DFT-r2SCAN run on oxygen-vacancy–nitrogen complex near the interface of an amorphous Al₂O₃ film on amorphous InGaZnO₄, a-Al₂O₃ side of interface 1, d = 0.6 Å (remark: one site in one model; a lower structure may be missing; not checked against measurements) finished: binding energy (positive if bound) relative to a free N atom (Fermi level at the CBM of amorphous InGaZnO4) = 3.08 eV
DFT-r2SCAN run on oxygen-vacancy–nitrogen complex near the interface of an amorphous SiO₂ film on amorphous InGaZnO₄, a-InGaZnO₄ side of interface 2, d = 0.7 Å (remark: one site in one model; a lower structure may be missing; not checked against measurements) finished: binding energy (positive if bound) relative to a free N atom (charge +2 before and after) = 1.99 eV, binding energy (positive if bound) relative to a free N atom (Fermi level at the VBM of amorphous InGaZnO4) = 1.99 eV, binding energy (positive if bound) relative to a free N atom (Fermi level at mid-gap of amorphous InGaZnO4) = 2.17 eV, binding energy (positive if bound) relative to a free N atom (Fermi level at the CBM of amorphous InGaZnO4) = 3.96 eV